Computed values

* methylated amorphous SiO2 (a model of SiOCH), with 2.8 Si-CH3 and 1.4 OH per nm², reaction [C4H9O3P]H* + RuCp2 → [C4H9O3P]Ru(C5H5)* + CpH (RuCp2 = bis(cyclopentadienyl)ruthenium) at a full inhibitor layer of butylphosphonic acid (bound by BuPO3H2 + OH* → PC4H10O3* + H2O; 0.7 per nm²), 1.45 nm² cell: rev-vdW-DF2//r²SCAN+rVV10 (remark: not checked against measurements; one patch of a glass that a learned potential made; the slab may have a lower form) apparent barrier (transition state vs. separated reactants) 1.40 eV, activation energy from the adsorbed state 2.07 eV, final-state energy with products adsorbed, relative to reactants at infinite separation 0.45 eV, ΔE, separated reactants → separated products 1.75 eV
* clean Ru(0001), reaction Hf(NMe2)4 → Hf(NMe2)3* + NMe2* (Hf(NMe2)4 = tetrakis(dimethylamido)hafnium) at a full inhibitor layer of butylphosphonic acid (bound by BuPO3H2 → PC4H10O3* + ½ H2; 5.7 per nm²), less one molecule per cell,, 1.57 nm² cell: rev-vdW-DF2//r²SCAN+rVV10 (remark: not checked against measurements; a surface atom is drawn up, over an unknown barrier; from a constrained structure, not a true saddle; the reference layer relaxed to a lower form) apparent barrier (transition state vs. separated reactants) 6.29 eV, activation energy from the adsorbed state 6.84 eV, ETS(inhibited) − ETS(uninhibited), each at its best site 8.85 eV
* amorphous Si3N4 with 4.3 NH2 and 4.3 NH per nm², reaction N-H* + Ru(tmm)(CO)3 → N-Ru(CO)3(tmm·H)* (Ru(tmm)(CO)3 = tricarbonyl(trimethylenemethane)ruthenium) at a full inhibitor layer of benzenethiol (bound by PhSH + NH2* → C6H5S* + NH3; 3.4 per nm²), less one molecule per cell,, 1.16 nm² cell: ωB97M-V//r²SCAN+rVV10 (remark: not checked against measurements; its edge-sharing tetrahedra may be unusually reactive; one patch of a glass that a learned potential made; the slab has a lower form) apparent barrier (transition state vs. separated reactants) 1.06 eV, activation energy from the adsorbed state 1.67 eV, ETS(inhibited) − ETS(uninhibited), each at its best site 0.51 eV, final-state energy with products adsorbed, relative to reactants at infinite separation 0.03 eV